formula, symmetry, theory, result
Ni-Cu-Al compound Ni₂CuAl₄, R3̄m, r²SCAN, B0 140 GPa
cerium actinium neptunium oxide Ce₂AcNpO₈, Pmmm, r2SCAN shifted to the HSE06 gap, direct optical absorption onset E_onset at 1 μm⁻¹ 2.92 eV; theoretical offset of the absorption onset above the band gap 0.09 eV; direct optical absorption onset E_onset at 10 μm⁻¹ 3.12 eV; direct absorption coefficient at 589 nm 0.00 per μm; ideal PCE at 0.5 μm absorber thickness (direct transitions only) 5.3 %
SrRh3Ga2, P6/mmm, r²SCAN, ΔEf -0.70 eV/atom
lanthanum nickel silver phosphide LaNiAgP₂, P4/nmm, r²SCAN, La 5d electron count per atom (filled states) 2.2; La 4f electron count per atom (filled states) 0.2; La 4f-band center vs. EF (occupied states) -2.17 eV; Ni 3d electron count per atom (filled states) 8.8; Ni 3d-band center vs. EF (occupied states) -2.69 eV; Ag 4d electron count per atom (filled states) 9.8